DFT results

## ordered TaAs0.5P0.5 (space group Imm2, #44)
PBE results
enthalpy of formation: -0.7 eV per atom

## 2H-WTe2
rSCAN results
theoretical minimum direct energy gap: 1.105 eV